Simulation summary

r2SCAN with independent particles and HSE06's gap, at 589 nm predicts that rhombohedral Ba3Mo2O9 [R-3c, #167] (gap: HSE06, wavelength: 589, thickness: 500) has a real part of the refractive index at 589 nm (provided the direct gap exceeds the photon energy) of 2.15 and an optical birefringence at λ = 589 nm (provided ħω is below the direct bandgap) of 0.130. r2SCAN with independent particles and HSE06's gap, at 589 nm gives inverse spinel Zn2SnO4 [Imma, #74] (gap: HSE06, wavelength: 589, thickness: 500) a real part of the refractive index at 589 nm (provided the direct gap exceeds the photon energy) of 1.97 and an optical birefringence at λ = 589 nm (provided ħω is below the direct bandgap) of 0.036. r2SCAN with independent particles and HSE06's gap, at 589 nm predicts that Sc4Ti3O12 [P-1] (gap: HSE06, wavelength: 589, thickness: 500) has a real part of the refractive index at 589 nm (provided the direct gap exceeds the photon energy) of 2.25 and an optical birefringence at λ = 589 nm (provided ħω is below the direct bandgap) of 0.081. r2SCAN+U with independent particles and HSE06's gap, at 589 nm predicts that monoclinic Cu2NiSiO5 [C2/m, #12] (gap: HSE06, wavelength: 589, thickness: 500) has a real part of the refractive index at 589 nm (provided the direct gap exceeds the photon energy) of 1.96 and an optical birefringence at λ = 589 nm (provided ħω is below the direct bandgap) of 0.065.